First-principles data

compound & space group & functional & result \\
\hline
Mn2PbAs2 & I4/mmm & r²SCAN & density ρ 7.18 g/cm³; cohesive energy (E_coh) 3.27 eV per atom; electronic density of states at the Fermi level N(E_F) 0.204 per eV per atom \\
Th2GeSi & Cm & r²SCAN & density ρ 9.27 g/cm³; decomposition energy ΔE_d (compound minus competing phases) 74 meV/atom; cohesive energy (E_coh) 5.85 eV per atom; electronic density of states at the Fermi level N(E_F) 0.52 per eV per atom \\
NaCuFe2S4 & Cm & r²SCAN & density ρ 3.08 g/cm³; decomposition energy ΔE_d (compound minus competing phases) 48 meV/atom; cohesive energy (E_coh) 3.94 eV per atom \\
TiAuAl & F-43m & r²SCAN & density ρ 8.08 g/cm³; cohesive energy (E_coh) 4.41 eV per atom \\
CaSiN2 & P212121 & r²SCAN & density ρ 3.24 g/cm³; decomposition energy ΔE_d (compound minus competing phases) -68 meV/atom; cohesive energy (E_coh) 5.53 eV per atom \\
La5Co3Te4 & R-3m & r²SCAN & density ρ 6.42 g/cm³; decomposition energy ΔE_d (compound minus competing phases) 26 meV/atom; cohesive energy (E_coh) 4.78 eV per atom; electronic density of states at the Fermi level N(E_F) 0.60 per eV per atom \\
Ni(NH3)2Cl2 & C2/m & r2SCAN+rVV10 & density ρ 2.41 g/cm³; decomposition energy ΔE_d (compound minus competing phases) -21 meV/atom; cohesive energy (E_coh) 3.51 eV per atom \\
WAs2Te2 & P3m1 & r2SCAN+D4 & density ρ 7.48 g/cm³; decomposition energy ΔE_d (compound minus competing phases) 25 meV/atom \\
CsCd2PBr2 & P-4m2 & r²SCAN & density ρ 4.63 g/cm³; decomposition energy ΔE_d (compound minus competing phases) 18 meV/atom; cohesive energy (E_coh) 2.49 eV per atom \\
Tl2Ag2SnS4 & Ibam & r2SCAN+rVV10 & density ρ 6.54 g/cm³; decomposition energy ΔE_d (compound minus competing phases) 1 meV/atom; cohesive energy (E_coh) 3.36 eV per atom \\
SrGd2Fe2O7 & Cmc21 & r2SCAN+U & density ρ 6.93 g/cm³; decomposition energy ΔE_d (compound minus competing phases) 5 meV/atom \\
ZrVSi & I4/mmm & GGA-PBE & density ρ 5.74 g/cm³; decomposition energy ΔE_d (compound minus competing phases) 15 meV/atom; cohesive energy (E_coh) 6.13 eV per atom; electronic density of states at the Fermi level N(E_F) 0.55 per eV per atom \\